Simulation summary

| Formula | Method | Remark | Formation energy [eV/atom] |
|---|---|---|---|
| Se-Te-Si glass (20.5 at.% Te and 18 at.% Si, balance Se) | r2SCAN+D3 | a learned potential made the glass | -0.172 |
| Si20.2Ta12.3Sr1.7O51.3N14.5 glass | DFT (r2SCAN) | a learned potential made the glass | -2.446 |